Simulation summary

At the ωB97M-V//ωB97X-D3(BJ) level, dissociative electron attachment to gas-phase LaO(OH) yielding La(OH)⁻ + O (remark: not checked against measurements) shows an Eth (thermochemical, 0 K) of 6.78 eV. According to r2SCAN, interstitial N at the coincidence interface of IrAl(110) with Ta-terminated WC-type TaN(0001) (one solute atom per 1.14 nm², matched at 9:16 surface cells, rotated by 5.9°, TaN strained by -0.4% and -4.2%) (remark: this method missed its lab check; an idealized interface, with no sites tried inside the TaN; the host has moments that may be an artifact; the conductor would break within itself first) has a Rice-Wang change in work of separation per solute atom, solute on the TaN fracture surface (negative if embrittling) of -2.17 eV and a segregation-induced change in W_sep per unit area (solute staying on the TaN fracture surface) of -0.30 J/m².